LaPtAs [P6₃/mmc], point defect Ag(Pt), site fraction 1/8 / r2SCAN+D3(BJ) / electronic DOS in a window of about ±0.4 eV centered on the Fermi energy 0.438 states/eV per atom
HfU₃N₄ [Pm-3m] / LDA (VWN) / electronic DOS in a window of about ±0.4 eV centered on the Fermi energy 1.473 states/eV per atom / near-EF spin polarization 19.03 % / maximum spin magnetic moment on a single atom 0.489 μ_B
Ba₂V₅O₉ [P4/mmm] / AM05 / electronic DOS in a window of about ±0.4 eV centered on the Fermi energy 0.401 states/eV per atom
WC-type WN, point defect B(N), site fraction 1/18 / HSE12s (remark: doubtful: the cell isn't fully relaxed) / electronic DOS in a window of about ±0.4 eV centered on the Fermi energy 0.393 states/eV per atom
Ti₃AlC [R-3m] / HSE12s / electronic DOS in a window of about ±0.4 eV centered on the Fermi energy 0.508 states/eV per atom
YTiGe [I4/mmm] / DFT (PBEsol) / electronic DOS in a window of about ±0.4 eV centered on the Fermi energy 1.071 states/eV per atom / near-EF spin polarization -5.49 % / maximum spin magnetic moment on a single atom 0.706 μ_B
WAs [Cmcm] / DFT (PBEsol) / electronic DOS in a window of about ±0.4 eV centered on the Fermi energy 0.567 states/eV per atom
ZrVMoGa₄ [I-4m2] / WC / electronic DOS in a window of about ±0.4 eV centered on the Fermi energy 0.534 states/eV per atom
delta-AuSn [P6₃/mmc], point defect Ag(Au), doped with 12.5% silver / r2SCAN+SOC / electronic DOS in a window of about ±0.4 eV centered on the Fermi energy 0.356 states/eV per atom
MnAl₃ [P4₂/mnm] / DFT (PBEsol) / electronic DOS in a window of about ±0.4 eV centered on the Fermi energy 0.394 states/eV per atom / near-EF spin polarization 28.52 % / maximum spin magnetic moment on a single atom 0.958 μ_B
ZrNbSn [I4/mmm], Pb substituting for Sn, 1 in 10 / DFT (PBEsol) / electronic DOS in a window of about ±0.4 eV centered on the Fermi energy 0.585 states/eV per atom
Pd₇PtGe₄Si₄ [Cm], dopants far apart / r2SCAN meta-GGA / electronic DOS in a window of about ±0.4 eV centered on the Fermi energy 0.249 states/eV per atom / energy of the pair relative to the two isolated defects -0.077 eV
TiMo7 [R-3m] / DFT (PBEsol) / electronic DOS in a window of about ±0.4 eV centered on the Fermi energy 0.544 states/eV per atom
α-Ge, point defect S(Ge), site fraction 1/54 / r2SCAN meta-GGA / electronic DOS in a window of about ±0.4 eV centered on the Fermi energy 0.101 states/eV per atom
NbSe₂ [P-6m2] / SOGGA / electronic DOS in a window of about ±0.4 eV centered on the Fermi energy 0.745 states/eV per atom
YTe2 [P4/nmm], neutral Te vacancy (5-fold site), 24-atom cell / SOGGA / electronic DOS in a window of about ±0.4 eV centered on the Fermi energy 0.366 states/eV per atom